Crystal; Space group; System; Method; Surface energy [J/m²]
Na2PtC2; P-3m1; (11-20) surface, film 9.1 angstroms in thickness; DFT (r2SCAN); 0.50
ZnO; F-43m; (110) surface, film 8.1 angstroms in thickness; Tersoff (force field); 0.65
Rb2PdAgF6; I4/mmm; (100) surface, film 9.2 angstroms in thickness; PET-MAD-S 1.6 (machine-learned potential); 0.46
PdPtGe2; Pmn21; (100) surface, film 3.6 angstroms in thickness; PET-OMAD-S (machine-learned potential); 1.05
LaIn3; Pm-3m; (111) surface, 11.1 Å film; DFT (PBE); 0.69
CoAgAl2; P4/mmm; (110) surface, film 4.1 angstroms in thickness; DFT (PBE); 1.44
211 MAX phase Nb2AlC; -; (10-10) surface, film 5.4 angstroms in thickness; DFT (PBEsol); 2.88
MgCdS2; R-3m; (11-20) surface, 3.8 Å film; DFT (PBE); 0.47
double perovskite Cs2AgInF6; Fm-3m; (110) surface, film 9.6 angstroms in thickness; PET-MAD-S 1.6 (machine-learned potential); 0.40
MoSi2-type AlAu2; -; (001) surface, film 13.1 angstroms in thickness; EAM (force field); 1.40
KNbS2; P63/mmc; (11-20) surface, film 8.5 angstroms in thickness; MACE-MPA-0 (machine-learned potential); 0.69
TiNbCN; R3m; (11-20) surface, film 9.2 angstroms in thickness; DFT (PBEsol); 3.08